GGA-PBEsol run on spinel magnesium scandium sulfide finished: energy of formation = -1.82 eV per atom